Computed values

When Mg2PdAu8 (C2/m) is calculated with EAM (force field) (remark: without LO-TO splitting), the top optical phonon is 303 cm-1. When CoPtNi2 (I4/mmm) is calculated with EAM (force field) (remark: without LO-TO splitting), the top optical phonon is 284 cm-1. When Sc4Rh2NiGa (R-3m) is calculated with PET-OMat-S (machine-learned potential) (remark: without LO-TO splitting), the top optical phonon is 246 cm-1. When Nb4Ru5Ni (C2/m) is calculated with PET-OMat-S (machine-learned potential) (remark: without LO-TO splitting), the top optical phonon is 242 cm-1. When NiCuIn4 (P4/mmm) is calculated with PET-OMat-S (machine-learned potential) (remark: without LO-TO splitting), the top optical phonon is 175 cm-1. When InTaO3 (C2/m) is calculated with PBEsol (remark: without LO-TO splitting), the top optical phonon is 905 cm-1. We ran MACE-MPA-0 (machine-learned potential) on SrAl2As2 (P63/mmc) (remark: without LO-TO splitting) and found that its top optical phonon is 396 cm-1. When TaV2Ge6 (C222) is calculated with MACE-MPA-0 (machine-learned potential) (remark: without LO-TO splitting), the top optical phonon is 266 cm-1. When Ta3WRu2 (P4/mmm) is calculated with PBEsol (remark: without LO-TO splitting), the top optical phonon is 203 cm-1. We ran rVV10 on Sn3Ge2Se10 (C2/m) (remark: without LO-TO splitting) and found that its top optical phonon is 234 cm-1. We ran PET-MAD-S 1.6 (machine-learned potential) on BaCaBiBr (R-3m) (remark: without LO-TO splitting) and found that its top optical phonon is 178 cm-1. We ran PBEsol on BaSr3Pd (Cmc21) (remark: without LO-TO splitting) and found that its top optical phonon is 134 cm-1. We ran PBEsol on TlSbF6 (C2/m) (remark: without LO-TO splitting) and found that its top optical phonon is 611 cm-1. When Ag7Cu3 (P4mm) is calculated with PBEsol (remark: without LO-TO splitting), the top optical phonon is 222 cm-1. We ran PBEsol on SrPdCuAsSb (P4/nmm) (remark: without LO-TO splitting) and found that its top optical phonon is 202 cm-1. We ran MEAM (force field) on MnFeNi2 (Pmmm) (remark: not the ground state; without LO-TO splitting) and found that its top optical phonon is 270 cm-1.